First-principles data

At the HSE06 hybrid DFT level, Cs2AgHCl6 in P42/mnm shows a theoretical band gap of 1.9 eV.

At the r2SCAN meta-GGA level, BaLaZrN3 in P2_1/m shows a distance to the next valence band of 0.04 eV.

According to r2SCAN+rVV10 shifted to the HSE06 gap, Rb2CaZrSe4 in P2/m has a theoretical onset above band gap of 0.22 eV, an onset of direct absorption at 10 per μm of 2.89 eV, a direct absorption at 589 nm of 2.4 per μm and an efficiency of an ideal solar cell 0.5 μm thick by direct absorption of 22.9 %.

According to r2SCAN meta-GGA, Pd2Cu6Ge in C2/m has a volume of 13 Å³ per atom.

According to r2SCAN meta-GGA, Y2PdZn2 in C2/m has a unscreened plasma energy of free electrons of 3.28 eV, a least unscreened plasma energy over polarisations of 2.21 eV, a lowest plasmon of 12.61 eV, a plasmonic quality −ε1/ε2 at 633 nm of 0.86, a sunlight absorbed by an opaque piece of 35 % and a daylight through a 10 nm film of 38 %.

At the HSE06 hybrid DFT level, Ba8La4Cu12O27 in C2/m shows a theoretical band gap of 0.0 eV.

At the r2SCAN+U+rVV10 level, Rb2LiVI6 in C2/m shows an electron mass (along b) of 2.8 m_e and an electron mass (along a) of 3.5 m_e.

At the r2SCAN+rVV10 level, Rb2Ag2UTe4 in C2/m shows a mean Bader basin volume (Rb) of 28.9 Å³, a mean Bader basin volume (Ag) of 22.1 Å³, a mean Bader basin volume (U) of 22.8 Å³ and a mean Bader basin volume (Te) of 43.3 Å³.

According to r2SCAN meta-GGA, Mg5Ru in C2/m has a colour CIELAB (L*) of 80, a colour CIELAB (a*) of 0.00, a colour CIELAB (b*) of -6 and a colour CIELAB (C*) of 6.

According to r2SCAN meta-GGA, V5Zn in C2/m has an electrons per atom (filled shells, V 3d) of 4.0, a band centre from the Fermi level (filled shells, V 3d) of -1.49 eV, an electrons per atom (filled shells, Zn 3d) of 9.9 and a band centre from the Fermi level (filled shells, Zn 3d) of -7.29 eV.

According to r2SCAN meta-GGA, Y2AlSn2 in Immm has a volume of 25 Å³ per atom.

At the r2SCAN meta-GGA level, Zr3PtS in Cmcm shows a mean Bader charge (Zr) of 1.43 e, a mean Bader charge (Pt) of -2.50 e and a mean Bader charge (S) of -1.78 e.

According to r2SCAN+rVV10, C18H16BNO4 in Cc has a hole mass (along [10−1]) of 21 m_e.

At the r2SCAN meta-GGA level, UNiAs2 in P4/nmm shows an electrons per atom (filled shells, U 6d) of 2.8, an electrons per atom (filled shells, U 5f) of 3.0, a band centre from the Fermi level (filled shells, U 5f) of -0.73 eV, an electrons per atom (filled shells, Ni 3d) of 8.9, a band centre from the Fermi level (filled shells, Ni 3d) of -1.91 eV and an electrons per atom (filled shells, As 4s) of 1.5.

At the r2SCAN+rVV10 level, Ce3MnBi5 in P6_3/mcm shows an energy of formation of -0.7 eV per atom.

At the r2SCAN meta-GGA level, Ir3Zn7 in C2/m shows a bulk modulus of 175 GPa.